- amorphous SiO2 with 4.1 OH per nm², reaction Ru(chd)(CO)3 → Ru(chd)(CO)2* + CO (Ru(chd)(CO)3 = tricarbonyl(1,3-cyclohexadiene)ruthenium) at a full inhibitor layer of butylphosphonic acid (bound by BuPO3H2 + OH* → PC4H10O3* + H2O; 3.4 per nm²), less one molecule per cell,, 1.45 nm² cell, gas at 10 Pa: transition-state theory on HSE06-D3(BJ)//r²SCAN+rVV10 (remark: not checked against measurements; from a constrained structure, not a true saddle; one patch of a glass that a learned potential made; the slab has a lower form; with estimated vibrations) log10 of the first-order rate constant for reaction of the adsorbed species, in s⁻¹, at 250 °C -7.7
- amorphous Al$_{2}$O$_{3}$ with 7.2×10¹⁴ OH/cm², reaction [C4H4N]* + MoO2Cl2 → Cl* + [C4H4N]MoO2Cl at a full inhibitor layer of pyrrole (bound by pyrrole + OH* → C4H4N* + H2O; 2.7 per nm²), less one molecule per cell,, A = 1.11 nm², P = 10 Pa: transition-state theory on rev-vdW-DF2//r²SCAN+rVV10 (remark: not checked against measurements; from a constrained structure, not a true saddle; one patch of a glass that a learned potential made; the slab has a lower form; with estimated vibrations) log10 of the first-order rate constant for reaction of the adsorbed species, in s⁻¹, at 400 °C 3.8
- amorphous Si3N4 with 4.3 NH2 and 4.3 NH per nm², reaction [C2H3O2]* + Ti(NMe2)4 → NMe2* + [C2H3O2]Ti(NMe2)3 (Ti(NMe2)4 = tetrakis(dimethylamido)titanium) at a full inhibitor layer of acetic acid (bound by AcOH + NH2* → C2H3O2* + NH3; 4.3 per nm²), less one molecule per cell,, 1.16 nm² cell, gas at 10 Pa: transition-state theory on HSE06-D3(BJ)//r²SCAN+rVV10 (remark: not checked against measurements; its edge-sharing tetrahedra may be unusually reactive; one patch of a glass that a learned potential made; the slab has a lower form; with estimated vibrations) log10 of the first-order rate constant for reaction of the adsorbed species, in s⁻¹, at 250 °C -18.8
- amorphous HfO2 with 6.7 OH per nm², reaction O-H* + Hf(NMe2)4 → O-Hf(NMe2)3* + HNMe2 (Hf(NMe2)4 = tetrakis(dimethylamido)hafnium) at a full inhibitor layer of methanethiol (bound by MeSH + OH* → CH3S* + H2O; 3.3 per nm²), less one molecule per cell,, 1.19 nm² cell, gas at 10 Pa: transition-state theory on HSE06-D3(BJ)//r²SCAN+rVV10 (remark: not checked against measurements; one patch of a glass that a learned potential made; with estimated vibrations) log10 of the first-order rate constant for reaction of the adsorbed species, in s⁻¹, at 250 °C 12.3, decadic logarithm of the reaction probability per incident molecule at 250 °C 0.0